NaSm3GeS7 (P63): theory against experiment

Density
- calculated, r2SCAN: 4.94 g/cm³
- experiment: 5.162 g/cm³ (hexagonal, single crystal, 100 K, calculated from X-ray cell)